First-principles data

CsIBr (space group Cm) (Cm order with 25% unlike pairs) was studied in r2SCAN, where its formation energy equals -1.43 eV/atom.
KHCO<sub>3</sub> (space group P-1) was studied in MACE-MPA-0 (machine-learned potential), where its formation energy equals -1.72 eV/atom.